{"compound": "N occupying the oxygen site in a-InGaZnO4", "system": "mean over 3 sites with 2 Ga + 1 Zn around the replaced O", "method": "hybrid DFT (HSE06)", "remark": "a learned potential made the glass; not checked against measurements, and a related check on crystals missed", "trap level E_t − E_v (+/-) [eV]": 1.64}
{"compound": "aqueous conversion of [In(CH3N5)(OH)(H2O)4]²⁺ (octahedral, singlet, ligand bound by 1 ring N, protonated at ring N) to [In(CH3N5)(OH)(H2O)5]²⁺ (pentagonal bipyramidal, singlet, ligand bound by 1 ring N, protonated at ring N)", "system": "balanced by liquid water; ligand, in any protonation state: 5-aminotetrazolate", "method": "ωB97M-V/SMD//B3LYP-D4 with no outer waters", "remark": "not checked against measurements", "ΔG⦵ at 25 °C [kJ/mol]": 21.8}
{"compound": "zinc-blende GeSi", "space_group": "F-43m, No. 216", "system": "substitutional B impurity at the Si site paired with a Si vacancy (B_Si–V_Si), an ordered alloy, charge -1, Cs symmetry, atom: the defect's B, with 4 Ge as neighbours", "method": "DFT (r2SCAN)", "remark": "a nearby empty level may soften the modes too much; another spin is lower in r2SCAN", "ω_E (stiffest axis, all other atoms clamped) [cm-1]": 547, "Einstein wavenumber along the intermediate principal axis (all other atoms fixed) [cm-1]": 532, "Einstein wavenumber along the softest principal axis (all other atoms fixed) [cm-1]": 464}
{"compound": "Li (single atom) / free-standing pristine 1L 1T-HfS2", "system": "where it lands", "method": "r2SCAN+rVV10", "remark": "this method missed its lab check", "distance of the atom from the monolayer mid-plane [Å]": 2.69}
{"compound": "the aqueous half-reaction [RuF(OH)3(H2O)2] + e⁻ ⇌ [RuF(OH)3(H2O)2]⁻", "method": "PBE0-D3(BJ)/SMD//B3LYP-D4 with 12 explicit outer waters", "remark": "the method's mean absolute error on like measurements is 0.19 V", "standard reduction potential E° versus the standard hydrogen electrode [V]": 0.27}
{"compound": "aqueous cleavage of the Si-Cl bond of Si(OSiH3)3-Cl (a cluster model of SiO2 with leftover Cl) by water (helped by HF)", "system": "3 further explicit waters, etchant at 1 mol/L, associative path", "method": "r2SCAN-D4/SMD//B3LYP-D4", "remark": "this method missed its lab check", "free energy of the pre-reaction complex with respect to the isolated reactants at 25 °C [kJ/mol]": 31.7, "Gibbs energy of activation Δ‡G for TS1 measured from the isolated reactants (formation of the Si-O bond, 25 °C) [kJ/mol]": 56.9, "Gibbs free energy of the intermediate (adduct) relative to the separated reactants at 25 °C [kJ/mol]": 47.7, "relative free energy of the product complex (PC) at 25 °C, with the sum of the isolated reactants set to zero [kJ/mol]": -12.8}
{"compound": "indium gallium oxide (amorphous, 1 In per 2 Ga)", "system": "In atom (bonded to 5 O; 3.87 Å from the defect) at interstitial H (charge -1; as a hydroxyl; nearest metals Ga at 2.5 Å, In at 2.6 Å, Ga at 2.7 Å, In at 2.7 Å and In at 3.5 Å)", "method": "DFT (r2SCAN)", "remark": "such values missed their lab check, which had only other elements; a learned potential made the glass; metals trap two of the electrons, and in HSE06 such forms are almost never as stable as charge +1; includes a lasting rearrangement of the glass", "¹¹⁵In C_Q [MHz]": -161, "electric field gradient asymmetry parameter": 0.72}
{"compound": "α-cristobalite SiO2(101) with 4.9 F per nm²", "system": "etch step (*O)3SiF + Cl(g) → (*O)2SiClF + *O• (Cl• breaking the Si-O back bond, from the Si side), 1.63 nm² cell", "method": "transition-state theory on HSE06-D3(BJ)//r2SCAN+rVV10 with a CCSD(T) cluster correction", "remark": "this method missed its lab check on barriers; a lower path may exist; semilocal DFT tends to lower or remove radicals' barriers; without the halogen atom's spin-orbit coupling", "log10 of the forward rate per vacant site (s⁻¹) from the gas at a reactant partial pressure of 1 Torr and 25 °C": -27.4, "log10 of the forward rate per vacant site (s⁻¹) from the gas at a reactant partial pressure of 1 Torr and 250 °C": -13.7, "log10 of the forward rate per vacant site (s⁻¹) from the gas at a reactant partial pressure of 1 Torr and 600 °C": -6.4}